Simulation summary

Compound  Case  Functional  Remark  Result
(101) surface of α-cristobalite SiO2 with 4.9 Q³ silanols/nm²  band of the Ta-O stretch of OH bonded to Hf and Ta (one mode per cell) at the reacting site after the step Ta-O-H* + HfCl4 → Ta-O-HfCl3* + HCl (earlier: TaCl5 binds at O-H and loses Cl as HCl, then H2O replaces the grafted group's Cl with OH, releasing HCl (four times)), 1.6 nm² cell  r²SCAN+rVV10  the product may have lower forms  average length of the stretching bonds 2.086 Å; k∥ (Cartesian, interatomic, along the bond) 8.0 eV/Å²; weight of the assigned motion in the band 60 %
(0001)-oriented hexagonal La2O3 with a hydroxylated surface (OH coverage: 10.0 nm⁻²)  band of the La-O stretch of OH bonded to two La and Mo (mixed with the antisymmetric La-O stretch of O bonded to three La and Mo; one mode per cell) at the reacting site after the step O-H* + MoO2Cl2 → O-MoO2Cl* + HCl, 1.2 nm² cell  r²SCAN+rVV10  one of several forms of this termination; the product may have lower forms  average length of the stretching bonds 2.602 Å; k∥ (Cartesian, interatomic, along the bond) 1.6 eV/Å²; weight of the assigned motion in the band 36 %
AlN(10-10) with NH2 and H coadsorbed one per site on all first-layer Al and N atoms respectively  band of the Al-N stretch of NH2 bonded to Al (one mode per cell) at the reacting site after the step N-H* + Hf(NEtMe)4 → N-Hf(NEtMe)3* + HNEtMe, 0.9 nm² cell  rev-vdW-DF2  the product may have lower forms  average length of the stretching bonds 1.839 Å
β-Si3N4(10-10) with 4.5 NH2 and 4.5 NH per nm²  band of the symmetric N-C stretch of CH3 bonded to N (3 modes per cell) at the reacting site after the step N-H* + Hf(NMe2)4 → N-Hf(NMe2)3* + HNMe2, 1.3 nm² cell  PBEsol  the product may have lower forms  average length of the stretching bonds 1.442 Å
clean (0001) surface of ruthenium  band of the antisymmetric Ru-O stretch of O bonded to three Ru (3 modes per cell) at the reacting site after the step RuO4 → RuO3* + O*, 1.0 nm² cell  rev-vdW-DF2  the product may have lower forms  average length of the stretching bonds 1.986 Å
clean (111) surface of iridium  band of the symmetric Si-C stretch of CH3 bonded to Si (one mode per cell) at the reacting site before the step Cl* + SiMe3* → SiMe3Cl (earlier: SiMe3Cl dissociates at its bond to Cl), 1.0 nm² cell  r²SCAN+rVV10  -  average length of the stretching bonds 1.881 Å; k∥ (Cartesian, interatomic, along the bond) 13.6 eV/Å²
amorphous InGaZnO4 surface model (OH coverage = 6.9 nm⁻²)  band of the Ga-O stretch of OH bonded to Ga (the lower in wavenumber of 2 such; one mode per cell) at the reacting site before the step O-ZrCl3* + H2O → O-ZrCl2(OH)* + HCl (earlier: ZrCl4 binds at O-H and loses Cl as HCl), 1.2 nm² cell  rev-vdW-DF2  one small patch, and a learned potential made the glass; other bonds also changed, which the equation doesn't show  average length of the stretching bonds 1.830 Å
hydroxylated m-ZrO2(-111) (4.5 μ-OH per nm²)  band of the O-H stretch of OH bonded to Hf and two Zr (one mode per cell) at the reacting site before the step O-H* + O-HfCl3* → (O)2HfCl2* + HCl (earlier: HfCl4 binds at O-H and loses Cl as HCl), 1.3 nm² cell  rev-vdW-DF2  -  average length of the stretching bonds 0.978 Å
clean (111) surface of copper  band of the C-O stretch of CO bonded to Mo (the higher in wavenumber of 2 such; one mode per cell) at the reacting site after the step Mo(CO)6 → Mo(CO)5* + CO*, 0.9 nm² cell  rev-vdW-DF2  the product may have lower forms  average length of the stretching bonds 1.155 Å
pristine Si(100) in the p(2×2) asymmetric-dimer structure  band of the N-C stretch of CH3 bonded to N (mixed with the C-C stretch of CH3 bonded to C; the lower in wavenumber of 2 such; 3 modes per cell) at the reacting site after the step Hf(NEtMe)4 → Hf(NEtMe)3* + NEtMe*, 1.2 nm² cell  r²SCAN+rVV10  the product may have lower forms  average length of the stretching bonds 1.464 Å; k∥ (Cartesian, interatomic, along the bond) 18.3 eV/Å²; weight of the assigned motion in the band 41 %
H-passivated Ge(111) surface with one H bonded to each top-layer Ge  band of the antisymmetric C-H stretch of CH3 bonded to N (the higher in wavenumber of 2 such; 3 modes per cell) at the reacting site after the step Ge-H* + Hf(NMe2)4 → Ge-Hf(NMe2)3* + HNMe2, 1.2 nm² cell  r²SCAN+rVV10  the product may have lower forms  average length of the stretching bonds 1.092 Å; k∥ (Cartesian, interatomic, along the bond) 29.9 eV/Å²
clean (111) surface of rhodium  band of the symmetric Mo-O stretch of O bonded to Mo and Rh (one mode per cell) at the reacting site after the step MoO2Cl2 → MoO2Cl* + Cl*, 1.0 nm² cell  rev-vdW-DF2  the product may have lower forms  average length of the stretching bonds 1.771 Å
bare Mo(110)  band of the symmetric Mo-C stretch of C bonded to three Mo and O (one mode per cell) at the reacting site after the step Ru(dmbd)(CO)3 → Ru(dmbd)(CO)2* + CO* (dmbd = 2,3-dimethylbutadiene), 1.1 nm² cell  rev-vdW-DF2  the product may have lower forms  average length of the stretching bonds 2.108 Å
TiN(111) with a full layer of O on the sites of the next N layer and H on one O in three  band of the O-H stretch of OH bonded to three Ti (4 modes per cell), 0.9 nm² cell  PBEsol  an idealized termination  average length of the stretching bonds 0.972 Å
amorphous Al2O3 surface model (OH coverage = 7.2 nm⁻²)  band of the Al-O stretch of OH bonded to Al (mixed with the antisymmetric Al-O stretch of OH bonded to three Al; the 3rd highest in wavenumber of 3 such; one mode per cell), 1.1 nm² cell  rev-vdW-DF2  one small patch, and a learned potential made the glass  average length of the stretching bonds 1.812 Å
bare m-HfO2(-111)  band of the symmetric Si-Cl stretch of Cl bonded to Si (mixed with the Si-Cl stretch of Cl bonded to Hf and Si; one mode per cell) at the reacting site after the step SiCl4 → SiCl3* + Cl*, 1.3 nm² cell  PBEsol  the product may have lower forms  average length of the stretching bonds 2.030 Å
GaN(10-10) with NH2 and H coadsorbed one per site on all first-layer Ga and N atoms respectively  band of the Ga-N stretch of NH bonded to Ga and Si (mixed with the Si-N stretch of NH bonded to Ga and Si; one mode per cell) at the reacting site after the step N-H* + SiMe3(NMe2) → N-SiMe3* + HNMe2, 1.0 nm² cell  r²SCAN+rVV10  the product may have lower forms  average length of the stretching bonds 1.893 Å; k∥ (Cartesian, interatomic, along the bond) 12.4 eV/Å²; weight of the assigned motion in the band 42 %